Crystal	Case	Method	Remark	Log10 of the net rate per site in s⁻¹, ignoring competing reactions (150 °C)	Log10 of the net rate per site in s⁻¹, ignoring competing reactions (250 °C)	Log10 of the net rate per site in s⁻¹, ignoring competing reactions (350 °C)
amorphous HfO2 with 6.7×10¹⁴ OH/cm²	reaction [CH3S]* + HfCl4 → Cl* + [CH3S]HfCl3 at a full inhibitor layer of methanethiol (bound by MeSH + OH* → CH3S* + H2O; 3.3 per nm²), supercell area 1.19 nm², p_gas = 10 Pa	transition-state theory on ωB97M-V//r2SCAN+rVV10	not checked against measurements; from a constrained structure, not a true saddle; in the adsorbed product the ligand only bridges to the surface; one patch of a glass that a learned potential made; the constraint may raise the top; the products lie above the transition state; with estimated vibrations	-1.7	1.7	3.2
clean Cu(111)	reaction [C5H7O2]* + CoCp(CO)2 → [C5H7O2]Co(C5H5)(CO)* + CO (CoCp(CO)2 = dicarbonyl(cyclopentadienyl)cobalt) at a full inhibitor layer of acetylacetone (enol) (bound by Hacac → C5H7O2* + ½ H2; 2.7 per nm²), supercell area 1.48 nm², p_gas = 10 Pa	transition-state theory on r2SCAN+rVV10	not checked against measurements; a higher saddle may lie on the way; no saddle was found; the products lie above the transition state; with estimated vibrations	-18.1	-14.3	-11.7